Computed values

TaNi12In2Te2 (space group I4mm)
functional: r²SCAN
V/N: 13.7 Å3/atom

BaPb2S3 (space group Immm), (011)-oriented surface
functional: r2SCAN+rVV10
specific surface energy: 0.50 J m-2

CuGa3O5 (space group P-6m2), (11-20)-oriented surface
functional: r2SCAN+U+rVV10
specific surface energy: 1.39 J m-2

La3CmW6O24 (space group P1)
functional: r²SCAN
D_calc: 7.00 g/cm^3
energy above the lowest-energy combination of other phases: 1 meV atom⁻¹
E_coh per atom: 6.71 eV per atom